Calculated properties

1. tetragonal SnSi2Ge3 in I-4m2, no. 119: GFN1-xTB (tight binding) c44 35.73 GPa